Simulation summary

the reaction cyclo[C(CHC)CCCHCHCH]* + O* → cyclo[C(CC)CCCHCHCH]* + OH* on Mo(321) by optB88-vdW//rev-vdW-DF2 (remark: the same calculation in rev-vdW-DF2 missed its lab check) → activation barrier from the separately adsorbed reactants 1.83 eV
conversion of surface-bound RuF5 and BH2 into surface-bound RuF4 and BH2F on Ru(0001) by r2SCAN+rVV10//rev-vdW-DF2 (remark: the same calculation in rev-vdW-DF2 missed its lab check; further bonds break past the saddle) → activation barrier from the separately adsorbed reactants 0.46 eV